Calculated properties

crystal, symmetry, case, method, remark, result
"hydroxylated (101) surface of α-cristobalite SiO2, 4.9 OH nm⁻², all single silanols", -, "reaction O-SiH2I* + H2O + H2O → O-SiH2(OH)* + HI + H2O (co-reactant's ligand exchange; following O-H* + SiH2I2 → O-SiH2I* + HI; the grafted Si is bonded to one O of the surface), 1.63 nm² simulation cell", ωB97M-V//r²SCAN+rVV10, r2SCAN+rVV10 missed its lab check on barriers; a higher saddle may lie on the way, "transition-state energy relative to an intermediate 0.58 eV; TS energy vs. separated reactants -0.51 eV; reverse reaction barrier measured from an intermediate 0.80 eV; overall activation energy, largest rise from any state to a later one, with desorption included 1.24 eV"
wurtzite-structure GaN containing 4.17 at.% strontium and 4.17 at.% zirconium relative to total cations, -, "unstressed, disorder represented by a single Ga44Sr2Zr2N48 quasirandom cell", LDA, not checked against measurements, stiffened longitudinal acoustic velocity along c 7.53 km s⁻¹
NbSi2, "P6_222, No. 180", "isolated [2-1-10] nanowire with a diameter of 0.84 nm, made, longitudinal transport at 300 K, one 18-atom Nb6Si12 unit per period, from projections onto atom-centered spheres", r2SCAN, partly reconstructed from the ideal cut, relative contribution of under-coordinated atoms to the ballistic conductance 95.0 %
amorphous HfO2 with 6.7 OH per 100 Å² of surface, -, "reaction [C5H7O2]* + Hf(OtBu)4 → OtBu* + [C5H7O2]Hf(OtBu)3* (Hf(OtBu)4 = tetrakis(tert-butoxo)hafnium) at a full inhibitor layer of acetylacetone (enol) (bound by Hacac + OH* → C5H7O2* + H2O; 3.3 per nm²), cell footprint 1.19 nm², gas pressure set to 10 Pa", transition-state theory on r²SCAN+rVV10, "not checked against measurements; a higher saddle may lie on the way; a product has no bond to the surface, and might desorb; an unconfirmed saddle; crowded by its periodic images; one patch of a glass that a learned potential made; with estimated vibrations", "log10 of the net rate per site in s⁻¹ at 150 °C, for this reaction in the absence of competing ones -37.4; log10 of the net rate per site in s⁻¹ at 250 °C, for this reaction in the absence of competing ones -31.8; log10 of the net rate per site in s⁻¹ at 350 °C, for this reaction in the absence of competing ones -28.1"